r2SCAN predicts that an In atom (bonded to 5 O; 3.97 Å from the defect) at an O vacancy holding one H (charge -1; as H on metal; the missing O was bonded to 3 In and 1 Ga; nearest metals Ga at 1.6 Å, In at 1.7 Å, In at 2.3 Å, In at 2.5 Å and Ga at 3.7 Å) in amorphous In-Ga-Zn oxide (In:Ga:Zn = 3:2:1) (remark: not checked against measurements; a learned potential made the glass; it may ionize in a larger cell; metals trap two of the electrons, and in HSE06 such forms are almost never as stable as charge +1; without the cell's charged background, about 0.2 eV higher per unit of positive charge; with the core hole its sign may differ) has an initial-state In 1s binding-energy shift (relative to its element's mean in the defect-free film) of -0.16 eV and an initial-state In 1s binding-energy shift (relative to the same atom without the defect) of -0.27 eV. r2SCAN gives an In atom (bonded to 6 O; 2.53 Å from the defect) at interstitial H (charge -1; as H on metal; nearest metals Ga at 1.6 Å, In at 2.5 Å, In at 2.5 Å, Zn at 2.6 Å and Ga at 2.6 Å) in a-InGaZnO4 at a low density of 5.53 g/cm³ (remark: not checked against measurements; a learned potential made the glass; usually not the lowest form at this charge; without the cell's charged background, about 0.2 eV higher per unit of positive charge; with the core hole its sign may differ) an initial-state In 1s binding-energy shift (relative to its element's mean in the defect-free film) of 0.21 eV and an initial-state In 1s binding-energy shift (relative to the same atom without the defect) of 0.03 eV. r2SCAN gives an In atom (bonded to 6 O; 3.63 Å from the defect) at interstitial H (charge -1; as H on metal; nearest metals Zn at 1.6 Å, Ga at 1.8 Å, In at 3.0 Å, Zn at 3.5 Å and In at 3.5 Å) in amorphous indium gallium zinc oxide with an atomic ratio of In:Ga:Zn = 2:1:2 (remark: not checked against measurements; a learned potential made the glass; usually not the lowest form at this charge; includes a lasting rearrangement of the glass; without the cell's charged background, about 0.2 eV higher per unit of positive charge; with the core hole its sign may differ) an initial-state In 1s binding-energy shift (relative to its element's mean in the defect-free film) of -0.06 eV and an initial-state In 1s binding-energy shift (relative to the same atom without the defect) of 0.21 eV. r2SCAN gives an In atom (bonded to 6 O; to 5 O without the defect; 2.61 Å from the defect) at interstitial H (charge -1; as a hydroxyl; nearest metals Zn at 2.2 Å, Zn at 2.4 Å, In at 2.6 Å, In at 2.6 Å and In at 2.7 Å) in amorphous ternary oxide containing indium and zinc in a mole ratio of 1 to 1 (remark: not checked against measurements; a learned potential made the glass; metals trap two of the electrons, and in HSE06 such forms are almost never as stable as charge +1; includes a lasting rearrangement of the glass; without the cell's charged background, about 0.2 eV higher per unit of positive charge; with the core hole its sign may differ) an initial-state In 1s binding-energy shift (relative to its element's mean in the defect-free film) of 0.37 eV and an initial-state In 1s binding-energy shift (relative to the same atom without the defect) of 0.06 eV. r2SCAN gives an In atom (bonded to 6 O; 3.94 Å from the defect) at an O vacancy holding two H (charge 0; as two H on metals; the missing O was bonded to 4 In; nearest metals In at 1.9 Å, In at 2.4 Å, In at 2.6 Å, In at 3.5 Å and In at 3.6 Å) in amorphous indium gallium zinc oxide with an atomic ratio of In:Ga:Zn = 2:1:1 (remark: not checked against measurements; a learned potential made the glass; includes a lasting rearrangement of the glass; with the core hole its sign may differ) an initial-state In 1s binding-energy shift (relative to its element's mean in the defect-free film) of -0.13 eV and an initial-state In 1s binding-energy shift (relative to the same atom without the defect) of 0.12 eV. r2SCAN gives an In atom (bonded to 5 O; to 6 O without the defect; 3.77 Å from the defect) at an O vacancy (charge +2; the missing O was bonded to 1 In and 2 Ga; nearest metals In at 2.1 Å, Ga at 2.2 Å, Ga at 2.3 Å, Ga at 2.7 Å and Ga at 3.2 Å) in amorphous ternary oxide containing indium and gallium in a mole ratio of 1 to 1 (remark: not checked against measurements; a learned potential made the glass; includes a lasting rearrangement of the glass; without the cell's charged background, about 0.2 eV higher per unit of positive charge; with the core hole its sign may differ) an initial-state In 1s binding-energy shift (relative to its element's mean in the defect-free film) of -0.01 eV and an initial-state In 1s binding-energy shift (relative to the same atom without the defect) of 0.07 eV. r2SCAN gives an In atom (neighbours O at 2.10, 2.11, 2.13, 2.14 and 2.28 Å; nearest metal Zn at 3.10 Å; 3.76 Å from the defect) at interstitial H (charge +1; as a hydroxyl; nearest metals Ga at 2.3 Å, Ga at 2.5 Å, Ga at 2.6 Å, In at 2.7 Å and In at 3.5 Å) in amorphous indium gallium zinc oxide with an atomic ratio of In:Ga:Zn = 2:2:1 (remark: not checked against measurements; a learned potential made the glass; includes a lasting rearrangement of the glass; without the cell's charged background, about 0.2 eV higher per unit of positive charge; with the core hole its sign may differ) an initial-state In 1s binding-energy shift (relative to its element's mean in the defect-free film) of 0.12 eV and an initial-state In 1s binding-energy shift (relative to the same atom without the defect) of 0.22 eV. r2SCAN predicts that an In atom (neighbours O at 2.12, 2.14, 2.16, 2.16 and 2.22 Å; nearest metal Zn at 3.05 Å; 2.89 Å from the defect) at interstitial H (charge +1; as a hydroxyl; nearest metals Zn at 2.6 Å, Ga at 2.7 Å, Zn at 2.8 Å, Zn at 2.8 Å and In at 2.9 Å) in amorphous indium gallium zinc oxide with an atomic ratio of In:Ga:Zn = 5:1:6 (remark: not checked against measurements; a learned potential made the glass; without the cell's charged background, about 0.2 eV higher per unit of positive charge; with the core hole its sign may differ) has an initial-state In 1s binding-energy shift (relative to its element's mean in the defect-free film) of 0.97 eV and an initial-state In 1s binding-energy shift (relative to the same atom without the defect) of 0.45 eV. r2SCAN predicts that an In atom (bonded to 6 O; to 7 O without the defect; 3.93 Å from the defect) at interstitial H (charge +1; as a hydroxyl; nearest metals Ga at 2.5 Å, Ga at 2.6 Å, Ga at 2.6 Å, In at 2.8 Å and In at 2.9 Å) in amorphous ternary oxide containing indium and gallium in a mole ratio of 2 to 1 (remark: not checked against measurements; a learned potential made the glass; without the cell's charged background, about 0.2 eV higher per unit of positive charge; with the core hole its sign may differ) has an initial-state In 1s binding-energy shift (relative to its element's mean in the defect-free film) of 0.45 eV and an initial-state In 1s binding-energy shift (relative to the same atom without the defect) of -0.12 eV. r2SCAN gives an In atom (bonded to 5 O; 2.26 Å from the defect) at an O vacancy holding one H (charge +1; as H on metal; the missing O was bonded to 4 In; nearest metals In at 2.2 Å, In at 2.3 Å, In at 2.5 Å, In at 2.7 Å and Zn at 2.9 Å) in amorphous ternary oxide containing indium and zinc in a mole ratio of 5 to 1 (remark: not checked against measurements; a learned potential made the glass; without the cell's charged background, about 0.2 eV higher per unit of positive charge; with the core hole its sign may differ) an initial-state In 1s binding-energy shift (relative to its element's mean in the defect-free film) of 0.09 eV and an initial-state In 1s binding-energy shift (relative to the same atom without the defect) of -0.03 eV. r2SCAN predicts that an In atom (bonded to 6 O; to 5 O without the defect; 3.31 Å from the defect) at an O vacancy (charge +2; the missing O was bonded to 3 In and 1 Ga; nearest metals Ga at 2.1 Å, In at 2.5 Å, In at 2.5 Å, In at 2.7 Å and In at 3.3 Å) in amorphous indium gallium zinc oxide with an atomic ratio of In:Ga:Zn = 3:1:1 (remark: not checked against measurements; a learned potential made the glass; without the cell's charged background, about 0.2 eV higher per unit of positive charge; with the core hole its sign may differ) has an initial-state In 1s binding-energy shift (relative to its element's mean in the defect-free film) of 0.18 eV and an initial-state In 1s binding-energy shift (relative to the same atom without the defect) of 0.04 eV. r2SCAN predicts that an In atom (bonded to 6 O; 3.89 Å from the defect) at interstitial H (charge -1; as H on metal; nearest metals In at 1.8 Å, In at 2.0 Å, In at 2.8 Å, In at 3.0 Å and In at 3.4 Å) in amorphous indium gallium zinc oxide with an atomic ratio of In:Ga:Zn = 3:1:2 (remark: not checked against measurements; a learned potential made the glass; usually not the lowest form at this charge; includes a lasting rearrangement of the glass; without the cell's charged background, about 0.2 eV higher per unit of positive charge; with the core hole its sign may differ) has an initial-state In 1s binding-energy shift (relative to its element's mean in the defect-free film) of 0.00 eV and an initial-state In 1s binding-energy shift (relative to the same atom without the defect) of -0.01 eV. r2SCAN predicts that an In atom (bonded to 6 O; 3.10 Å from the defect) at interstitial H (charge -1; as a hydroxyl; nearest metals Ga at 2.4 Å, Ga at 2.5 Å, Ga at 2.9 Å, In at 3.1 Å and Ga at 3.3 Å) in amorphous indium gallium zinc oxide with an atomic ratio of In:Ga:Zn = 1:4:1 (remark: not checked against measurements; a learned potential made the glass; metals trap two of the electrons, and in HSE06 such forms are almost never as stable as charge +1; without the cell's charged background, about 0.2 eV higher per unit of positive charge; with the core hole its sign may differ) has an initial-state In 1s binding-energy shift (relative to its element's mean in the defect-free film) of -0.15 eV and an initial-state In 1s binding-energy shift (relative to the same atom without the defect) of 0.13 eV. r2SCAN gives an In atom (bonded to 5 O; to 6 O without the defect; 2.22 Å from the defect) at an O vacancy (charge +2; the missing O was bonded to 4 In; nearest metals In at 2.0 Å, In at 2.2 Å, In at 2.3 Å, In at 3.0 Å and Ga at 3.2 Å) in amorphous ternary oxide containing indium and gallium in a mole ratio of 3 to 1 (remark: not checked against measurements; a learned potential made the glass; without the cell's charged background, about 0.2 eV higher per unit of positive charge; with the core hole its sign may differ) an initial-state In 1s binding-energy shift (relative to its element's mean in the defect-free film) of -0.09 eV and an initial-state In 1s binding-energy shift (relative to the same atom without the defect) of 0.70 eV. r2SCAN gives an In atom (bonded to 6 O; 3.33 Å from the defect) at an O vacancy holding one H (charge +1; as H on metal; the missing O was bonded to 2 In and 2 Ga; nearest metals Ga at 1.8 Å, Ga at 2.1 Å, In at 2.5 Å, In at 2.5 Å and Zn at 3.2 Å) in amorphous indium gallium zinc oxide with an atomic ratio of In:Ga:Zn = 4:2:3 (remark: not checked against measurements; a learned potential made the glass; without the cell's charged background, about 0.2 eV higher per unit of positive charge; with the core hole its sign may differ) an initial-state In 1s binding-energy shift (relative to its element's mean in the defect-free film) of 0.42 eV and an initial-state In 1s binding-energy shift (relative to the same atom without the defect) of 0.40 eV. r2SCAN gives an In atom (bonded to 5 O; to 6 O without the defect; 3.40 Å from the defect) at interstitial H (charge -1; as a hydroxyl; nearest metals In at 2.6 Å, In at 2.6 Å, In at 2.6 Å, In at 2.7 Å and In at 3.4 Å) in amorphous indium gallium zinc oxide with an atomic ratio of In:Ga:Zn = 10:1:1 (remark: not checked against measurements; a learned potential made the glass; it may ionize in a larger cell; metals trap two of the electrons, and in HSE06 such forms are almost never as stable as charge +1; without the cell's charged background, about 0.2 eV higher per unit of positive charge; with the core hole its sign may differ) an initial-state In 1s binding-energy shift (relative to its element's mean in the defect-free film) of 0.05 eV and an initial-state In 1s binding-energy shift (relative to the same atom without the defect) of 0.09 eV. r2SCAN gives an In atom (bonded to 5 O; 3.73 Å from the defect) at an O vacancy (charge +2; the missing O was bonded to 1 In and 3 Ga; nearest metals In at 2.0 Å, Ga at 2.2 Å, Ga at 2.4 Å, Ga at 2.8 Å and Ga at 3.3 Å) in amorphous ternary oxide containing indium and gallium in a mole ratio of 1 to 5 (remark: not checked against measurements; a learned potential made the glass; includes a lasting rearrangement of the glass; without the cell's charged background, about 0.2 eV higher per unit of positive charge; with the core hole its sign may differ) an initial-state In 1s binding-energy shift (relative to its element's mean in the defect-free film) of 0.62 eV and an initial-state In 1s binding-energy shift (relative to the same atom without the defect) of 0.20 eV. r2SCAN predicts that an In atom (bonded to 4 O; 2.96 Å from the defect) at an O vacancy (charge 0; the missing O was bonded to 2 In and 1 Ga; nearest metals In at 2.2 Å, In at 2.3 Å, Ga at 2.9 Å, In at 3.0 Å and Zn at 3.4 Å) in amorphous indium gallium zinc oxide with an atomic ratio of In:Ga:Zn = 2:3:1 (remark: not checked against measurements; a learned potential made the glass; it may ionize in a larger cell; with the core hole its sign may differ) has an initial-state In 1s binding-energy shift (relative to its element's mean in the defect-free film) of 0.38 eV and an initial-state In 1s binding-energy shift (relative to the same atom without the defect) of -0.04 eV. r2SCAN gives an In atom (bonded to 5 O; 2.89 Å from the defect) at interstitial H (charge +1; as a hydroxyl; nearest metals Zn at 2.3 Å, Zn at 2.4 Å, Ga at 2.5 Å, In at 2.9 Å and In at 2.9 Å) in amorphous indium gallium zinc oxide with an atomic ratio of In:Ga:Zn = 2:1:3 (remark: not checked against measurements; a learned potential made the glass; without the cell's charged background, about 0.2 eV higher per unit of positive charge; with the core hole its sign may differ) an initial-state In 1s binding-energy shift (relative to its element's mean in the defect-free film) of -0.15 eV and an initial-state In 1s binding-energy shift (relative to the same atom without the defect) of 0.08 eV. r2SCAN predicts that an In atom (bonded to 5 O; 3.24 Å from the defect) at an O vacancy holding two H (charge +2; as one H on metal and a hydroxyl; the missing O was bonded to 2 In, 1 Ga and 1 Zn; nearest metals In at 1.6 Å, Ga at 2.4 Å, In at 2.5 Å, Zn at 2.8 Å and In at 3.7 Å) in amorphous indium gallium zinc oxide with an atomic ratio of In:Ga:Zn = 4:1:1 (remark: not checked against measurements; a learned potential made the glass; without the cell's charged background, about 0.2 eV higher per unit of positive charge; with the core hole its sign may differ) has an initial-state In 1s binding-energy shift (relative to its element's mean in the defect-free film) of 0.13 eV and an initial-state In 1s binding-energy shift (relative to the same atom without the defect) of -0.42 eV. r2SCAN gives an In atom (bonded to 6 O; 2.78 Å from the defect) at interstitial H (charge -1; as a hydroxyl; nearest metals In at 2.7 Å, In at 2.7 Å, In at 2.8 Å, In at 3.0 Å and In at 3.1 Å) in amorphous In2O3 (remark: not checked against measurements; a learned potential made the glass; it may ionize in a larger cell; metals trap two of the electrons, and in HSE06 such forms are almost never as stable as charge +1; without the cell's charged background, about 0.2 eV higher per unit of positive charge; with the core hole its sign may differ) an initial-state In 1s binding-energy shift (relative to its element's mean in the defect-free film) of 0.32 eV and an initial-state In 1s binding-energy shift (relative to the same atom without the defect) of 0.36 eV. r2SCAN gives an In atom (bonded to 5 O; 3.65 Å from the defect) at an O vacancy holding one H (charge -1; as H on metal; the missing O was bonded to 3 In and 1 Zn; nearest metals Zn at 1.8 Å, In at 1.8 Å, In at 2.2 Å, Zn at 2.9 Å and In at 3.2 Å) in amorphous ternary oxide containing indium and zinc in a mole ratio of 2 to 1 (remark: not checked against measurements; a learned potential made the glass; it may ionize in a larger cell; metals trap two of the electrons, and in HSE06 such forms are almost never as stable as charge +1; without the cell's charged background, about 0.2 eV higher per unit of positive charge; with the core hole its sign may differ) an initial-state In 1s binding-energy shift (relative to its element's mean in the defect-free film) of -0.07 eV and an initial-state In 1s binding-energy shift (relative to the same atom without the defect) of 0.04 eV. r2SCAN predicts that an In atom (bonded to 5 O; 3.70 Å from the defect) at an O vacancy (charge +2; the missing O was bonded to 3 In; nearest metals In at 2.1 Å, In at 2.4 Å, In at 2.5 Å, Ga at 3.1 Å and Zn at 3.5 Å) in amorphous indium gallium zinc oxide with an atomic ratio of In:Ga:Zn = 5:1:3 (remark: not checked against measurements; a learned potential made the glass; without the cell's charged background, about 0.2 eV higher per unit of positive charge; with the core hole its sign may differ) has an initial-state In 1s binding-energy shift (relative to its element's mean in the defect-free film) of -0.04 eV and an initial-state In 1s binding-energy shift (relative to the same atom without the defect) of 0.09 eV. r2SCAN gives an In atom (bonded to 5 O; 2.77 Å from the defect) at interstitial H (charge +1; as a hydroxyl; nearest metals Zn at 2.2 Å, Zn at 2.5 Å, In at 2.6 Å, In at 2.8 Å and In at 2.8 Å) in amorphous indium gallium zinc oxide with an atomic ratio of In:Ga:Zn = 1:1:2 (remark: not checked against measurements; a learned potential made the glass; without the cell's charged background, about 0.2 eV higher per unit of positive charge; with the core hole its sign may differ) an initial-state In 1s binding-energy shift (relative to its element's mean in the defect-free film) of -0.24 eV and an initial-state In 1s binding-energy shift (relative to the same atom without the defect) of 0.28 eV. r2SCAN gives an In atom (with a share of the trapped electrons; neighbours O at 2.09, 2.13, 2.31 and 2.32 Å; nearest metal Zn at 2.60 Å; 4.65 Å from the defect) at interstitial H (charge -1; as a hydroxyl; nearest metals Zn at 2.4 Å, Zn at 2.5 Å, Zn at 2.6 Å, Ga at 2.6 Å and Zn at 3.0 Å) in amorphous indium gallium zinc oxide with an atomic ratio of In:Ga:Zn = 1:3:6 (remark: not checked against measurements; a learned potential made the glass; metals trap two of the electrons, and in HSE06 such forms are almost never as stable as charge +1; includes a lasting rearrangement of the glass; without the cell's charged background, about 0.2 eV higher per unit of positive charge; with the core hole its sign may differ) an initial-state In 1s binding-energy shift (relative to its element's mean in the defect-free film) of -0.24 eV and an initial-state In 1s binding-energy shift (relative to the same atom without the defect) of -0.05 eV.